{"formula": "Cs₂Cu₃SnF₁₂", "sg": "P2₁/c, no. 14", "xc": "r²SCAN+U", "sizes of spin moments (with spin-orbit coupling, Cu) [μB]": 0.80}
{"formula": "C₂₂H₁₀Br₂F₄", "sg": "P1̄, no. 2", "xc": "r²SCAN with spin–orbit coupling", "valence spin splitting [meV]": 0.00, "valence spin splitting coefficient α [eV Å]": 0.00, "conduction spin splitting [meV]": 0.00, "conduction spin splitting coefficient α [eV Å]": 0.00}
{"formula": "Ca3Y3MgSe8", "sg": "R-3m", "xc": "r²SCAN+rVV10", "mean Bader basin volume (Ca) [Å³]": 13.7, "mean Bader basin volume (Y) [Å³]": 15.4, "mean Bader basin volume (Mg) [Å³]": 6.2, "mean Bader basin volume (Se) [Å³]": 36.5}
{"formula": "ReN₂ (rhenium dinitride)", "sg": "P2₁/c, no. 14", "xc": "DFT-r2SCAN", "plasma frequency [eV]": 0.62, "rms Fermi velocity [×10⁵ m/s]": 1.99, "resistivity times mean free path [×10⁻¹⁶ Ω m²]": 263, "lowest plasma frequency [eV]": 0.56, "highest plasma frequency [eV]": 0.67, "resistivity times mean free path along best axis [×10⁻¹⁶ Ω m²]": 236}
{"formula": "La₆ScIn", "sg": "P4/mmm, no. 123", "xc": "DFT-r2SCAN", "plasma frequency [eV]": 2.17, "rms Fermi velocity [×10⁵ m/s]": 2.39, "resistivity times mean free path [×10⁻¹⁶ Ω m²]": 26.9}
{"formula": "HfZrAs", "sg": "Pnma, no. 62", "xc": "DFT-r2SCAN", "interband ε2 (3 eV)": 14, "interband ε2 (5 eV)": 10}
{"formula": "RbCdPuBr6", "sg": "P-31c", "xc": "DFT-HSE06", "computed least direct gap [eV]": 3.50}
{"formula": "BaYAg2", "sg": "P4/mmm", "xc": "DFT-r2SCAN", "states at the Fermi level [per eV per atom]": 0.91}
{"formula": "PrNi2Sb2", "sg": "I4/mmm", "xc": "DFT-r2SCAN", "colour CIELAB (L*)": 75, "colour CIELAB (a*)": 2, "colour CIELAB (b*)": 7, "colour CIELAB (C*)": 7}
{"formula": "Ti₄PdZn", "sg": "P4/mmm, no. 123", "xc": "DFT-r2SCAN", "plasma frequency [eV]": 3.59, "rms Fermi velocity [×10⁵ m/s]": 3.33, "resistivity times mean free path [×10⁻¹⁶ Ω m²]": 13.3, "lowest plasma frequency [eV]": 2.78, "highest plasma frequency [eV]": 3.93, "resistivity times mean free path along best axis [×10⁻¹⁶ Ω m²]": 11.2}
{"formula": "Ru₂FeSi", "sg": "P4/mmm, no. 123", "xc": "DFT-r2SCAN", "bulk modulus [GPa]": 265}
{"formula": "Ba₂Pt₄In₃Sb", "sg": "P4̄m2, no. 115", "xc": "DFT-r2SCAN", "resistivity times mean free path along worst axis [×10⁻¹⁶ Ω m²]": 70.4}
{"formula": "AgPbSbS3", "sg": "P21/c", "xc": "r²SCAN with spin–orbit coupling", "valence spin splitting [meV]": 0.00, "valence spin splitting coefficient α [eV Å]": 0.00, "conduction spin splitting [meV]": 0.00, "conduction spin splitting coefficient α [eV Å]": 0.00}
{"formula": "CaSc₂O₄ (calcium scandate)", "sg": "Pnma, no. 62", "xc": "r²SCAN shifted to the HSE06 gap", "refractive index at 589 nm (along a)": 1.98, "refractive index at 589 nm (along b)": 2.03, "refractive index at 589 nm (along c)": 2.01}
{"formula": "K₂RaTa₂O₇", "sg": "I4/mmm, no. 139", "xc": "DFT-r2SCAN", "hole mass (in the ab plane) [m_e]": 1.5}
{"formula": "Na₂ZrSnSe₄", "sg": "P2/m, no. 10", "xc": "r²SCAN+rVV10", "mean Bader charge (Na) [e]": 0.86, "mean Bader charge (Zr) [e]": 2.01, "mean Bader charge (Sn) [e]": 1.01, "mean Bader charge (Se) [e]": -1.18}
{"formula": "C11H10N4O3", "sg": "P-1", "xc": "r²SCAN with spin–orbit coupling", "valence spin splitting [meV]": 0.00, "valence spin splitting coefficient α [eV Å]": 0.00, "conduction spin splitting [meV]": 0.00, "conduction spin splitting coefficient α [eV Å]": 0.00}
{"formula": "PtSi (platinum silicide)", "sg": "P4/nmm, no. 129", "xc": "DFT-r2SCAN", "states at Fermi level with spin-orbit coupling [per eV per atom]": 0.11, "cohesive energy with spin-orbit coupling [eV/atom]": 5.49}
{"formula": "Sb7O5F11", "sg": "C2", "xc": "r²SCAN with spin–orbit coupling", "valence spin splitting [meV]": 0.00, "conduction spin splitting [meV]": 12, "conduction spin splitting coefficient α [eV Å]": 0.17}
{"formula": "C₇H₆BNO₂", "sg": "P2₁/c, no. 14", "xc": "r²SCAN+rVV10 shifted to the HSE06 gap", "refractive index at long wavelengths": 1.80, "electronic permittivity": 3.23, "refractive index at 589 nm": 1.85, "birefringence at long wavelengths": 0.499, "birefringence at 589 nm": 0.562, "Abbe number": 20}
{"formula": "Sr₂Au₉Zn₃", "sg": "C222, no. 21", "xc": "DFT-r2SCAN", "computed band gap with spin-orbit coupling [eV]": 0.00}
{"formula": "AgAu₄Bi", "sg": "P6/mmm, no. 191", "xc": "DFT-r2SCAN", "states at the Fermi level per eV per atom of its element (Ag 4d)": 0.046, "states at the Fermi level per eV per atom of its element (Au 5d)": 0.078, "states at the Fermi level per eV per atom of its element (Bi 6s)": 0.036, "states at the Fermi level per eV per atom of its element (Bi 6p)": 0.53}
{"formula": "ordered Zr₀.₅Ti₀.₅Ga", "sg": "Pmmm, no. 47", "xc": "DFT-r2SCAN", "reflectance (450 nm) [%]": 48, "reflectance (550 nm) [%]": 49, "reflectance (633 nm) [%]": 53, "reflectance (650 nm) [%]": 53}
{"formula": "MgAg₂Au₂Ga", "sg": "Pmc2₁, no. 26", "xc": "DFT-r2SCAN", "colour CIELAB (L*)": 90, "colour CIELAB (a*)": 1, "colour CIELAB (b*)": 4, "colour CIELAB (C*)": 4}
{"formula": "HfTa2Nb2", "sg": "R-3m", "xc": "DFT-r2SCAN", "colour CIELAB (L*)": 74, "colour CIELAB (a*)": 11, "colour CIELAB (b*)": 2, "colour CIELAB (C*)": 11}
{"formula": "C₁₁H₁₆N₂O₄S", "sg": "P2₁, no. 4", "xc": "DFT-HSE06", "computed least direct gap [eV]": 3.66, "computed band gap with spin-orbit coupling [eV]": 3.66}
{"formula": "C₁₀H₇F₂N₃O", "sg": "P1̄, no. 2", "xc": "r²SCAN+rVV10", "formation energy [eV/atom]": -0.23}
{"formula": "CsAuCl4", "sg": "C2/c", "xc": "r²SCAN+rVV10", "formation energy [eV/atom]": -1.21}
{"formula": "Fe₈Cu", "sg": "I4/mmm, no. 139", "xc": "DFT-r2SCAN", "computed band gap [eV]": 0.00}
{"formula": "Ta4Nb5Ru", "sg": "P4/mmm", "xc": "DFT-r2SCAN", "resistivity times mean free path along worst axis [×10⁻¹⁶ Ω m²]": 15.4}
{"formula": "Tl₃Mn₂ScTe₆", "sg": "C2/m, no. 12", "xc": "r²SCAN+rVV10", "mean Bader charge (Tl) [e]": 0.45, "mean Bader charge (Mn) [e]": 0.98, "mean Bader charge (Sc) [e]": 1.68, "mean Bader charge (Te) [e]": -0.83}
{"formula": "CoMnP₄O₁₂", "sg": "C2/c, no. 15", "xc": "r²SCAN+U", "nearest neighbours (P–O) [Å]": 1.47, "nearest neighbours (Co–O) [Å]": 2.04, "nearest neighbours (Mn–O) [Å]": 2.08}